First-principles data

Q: What does Buckingham (force field) give for α-PbO2-type O₂Ti (110) (t_film = 7.0 Å)?
A: The γ_surf is 1.79 J/m2.
In the lab, O2Ti (rutile, P42/mnm) shows a mean surface energy of 2.2 J/m² (anhydrous surface).

Task: estimate the PBEsol result for the (001) surface of HfCoAs [Pnma] (10.7 Å film).
Answer: γ_surf 2.52 J/m2

Task: estimate the r2SCAN+SOC result for MgMoZr₂ (110) [P4/mmm] (t_film = 9.6 Å).
Answer: γ_surf 1.73 J/m2

Q: What does BEEF-vdW give for HgSTe₃Zn₃ (112̄0) [P3m1] (t_film = 6.4 Å) (remark: doubtful: it includes the strain energy of another functional's geometry)?
A: The γ_surf is 0.13 J/m2.

Task: estimate the r²SCAN result for Al₃As₃InP (112̄0) [P3m1] (t_film = 8.1 Å).
Answer: γ_surf 0.67 J/m2

Task: estimate the HSE12s+SOC result for Hf₂N₃Zr₂ (110) [C2/m] (t_film = 9.2 Å) (remark: doubtful: it includes the strain energy of another functional's geometry).
Answer: γ_surf 2.46 J/m2

Q: What does HISS give for Ge₂Ru₃V₂ (112̄0) [R3m] (t_film = 10.4 Å) (remark: doubtful: it includes the strain energy of another functional's geometry)?
A: The γ_surf is 2.59 J/m2.

Task: estimate the vdW-DF2 result for Ga₂O₆Sr₃ (101) [I4/mmm] (t_film = 7.6 Å) (remark: doubtful: it includes the strain energy of another functional's geometry).
Answer: γ_surf 0.80 J/m2

Q: What does r2SCAN+SOC give for Hf₅Zn (010) [Cmmm] (t_film = 12.9 Å) (remark: doubtful: it includes the strain energy of another functional's geometry)?
A: The γ_surf is 2.14 J/m2.

Task: estimate the vdW-DF2 result for Ga₃Mg₂Ni (010) [Cmcm] (t_film = 8.5 Å) (remark: doubtful: it includes the strain energy of another functional's geometry).
Answer: γ_surf 0.59 J/m2

Q: What does MACE-MPA-0 (machine-learned potential) give for Bi₂Pd₅Sr (001) [Immm] (t_film = 11.5 Å)?
A: The γ_surf is 0.79 J/m2.

Task: estimate the PBEsol result for the (11-20) surface of KYO2 [P63/mmc] (6.9 Å film).
Answer: γ_surf 1.04 J/m2

Q: What does PBEsol give for Pd₅V (010) [Cmmm] (t_film = 11.4 Å)?
A: The γ_surf is 1.69 J/m2.

Task: estimate the PET-OMat-S+D3(BJ) (machine-learned potential) result for BaCdS₂ (001) [Pnma] (t_film = 13.8 Å).
Answer: γ_surf 0.65 J/m2

Task: estimate the HSE06 result for AgBO₂ (001) [C2/c] (t_film = 5.7 Å).
Answer: γ_surf 0.55 J/m2

Task: estimate the SevenNet-0 (machine-learned potential) result for Ga₃Hf₄V (101) [I4/mcm] (t_film = 11.6 Å).
Answer: γ_surf 1.66 J/m2

Task: estimate the PBEsol result for O₃Ru (112̄0) [P6₃22] (t_film = 9.4 Å).
Answer: γ_surf 0.76 J/m2

Task: estimate the EAM (force field) result for Mo₈TaTi₃ (001) [Immm] (t_film = 14.3 Å).
Answer: γ_surf 2.55 J/m2

Task: estimate the PBEsol result for CaCo₂NSi₂ (100) [I4/mmm] (t_film = 7.4 Å).
Answer: γ_surf 1.99 J/m2

Task: estimate the PET-MAD-S 1.6 (machine-learned potential) result for FPRuSr (100) [P4/nmm] (t_film = 14.0 Å).
Answer: γ_surf 1.33 J/m2

Q: What does HSE06 give for NbPdTi₂ (110) [P4/mmm] (t_film = 6.7 Å) (remark: doubtful: it includes the strain energy of another functional's geometry)?
A: The γ_surf is 2.17 J/m2.

Task: estimate the SevenNet-l3i5 (machine-learned potential) result for F₆OsRb₂ (111) [Fm3̄m] (t_film = 14.9 Å).
Answer: γ_surf 0.13 J/m2

Q: What does MACE-MPA-0 (machine-learned potential) give for NbO₄Y (010) [P2/c] (t_film = 16.2 Å)?
A: The γ_surf is 1.09 J/m2.

Task: estimate the PBEsol result for Al₂Cu₃Zn (001) [Imma] (t_film = 6.3 Å).
Answer: γ_surf 1.18 J/m2